First-principles data

Calculations on ZnSiO3 (space group R32, no. 155) with MACE-MPA-0 (machine-learned potential) yield an isotropic shear modulus μ (Hill approximation) of 77.77 GPa, an aggregate Young's modulus Y (VRH) of 207.1 GPa, a single-crystal elastic constant C11 of 315.0 GPa, a single-crystal elastic constant C12 of 191.9 GPa, a single-crystal elastic constant C13 of 102.8 GPa and a single-crystal elastic constant C33 of 417.8 GPa.

With GFN1-xTB (tight binding), we obtain for wurtzite Si0.5Ge0.5 an isotropic shear modulus μ (Hill approximation) of 37.59 GPa, an aggregate Young's modulus Y (VRH) of 96.76 GPa and an energy per atom referenced to the P3m1 structure of 13.66 meV/atom.

With CHGNet 0.3.0 (machine-learned potential), we obtain for B2 MgSc (space group Pm-3m) an isotropic shear modulus μ (Hill approximation) of 7.21 GPa, an aggregate Young's modulus Y (VRH) of 20.11 GPa, a single-crystal elastic constant C11 of 36.93 GPa, a single-crystal elastic constant C12 of 29.35 GPa, a single-crystal elastic constant C44 of 11.07 GPa and a Hill-averaged Poisson ratio of 0.395.

With GFN1-xTB (tight binding), we obtain for Co3PtSi4 (space group R3, no. 146) an isotropic shear modulus μ (Hill approximation) of 50.97 GPa, an aggregate Young's modulus Y (VRH) of 137.1 GPa, a single-crystal elastic constant C11 of 224.4 GPa, a single-crystal elastic constant C12 of 124.7 GPa, a single-crystal elastic constant C13 of 111.0 GPa and a single-crystal elastic constant C33 of 189.3 GPa.